Formula & Case & Functional & Remark & Result \\
\hline
the gas-phase reaction Te(SiMe3)2 + H2O → Te(SiMe3)(OH) + SiHMe3 & - & r2SCAN-D4//PBE0-D3(BJ) & not checked against measurements; the barrier from the reactants' complex may be much higher & one-step enthalpic barrier at 298 K, measured from the isolated reactants 278.9 kJ mol⁻¹ \\
gas-phase oxidative addition Ru(dmbd)(CO)2 + Si2H6 → Ru(SiH3)2(dmbd)(CO)2 & dmbd: 2,3-dimethylbutadiene & PW6B95-D3(BJ)//ωB97X-D3(BJ) & the same calculation in ωB97M-V missed its lab check on activation energies & ΔH‡(298 K) relative to separated reactants on the singlet surface -29.8 kJ mol⁻¹ \\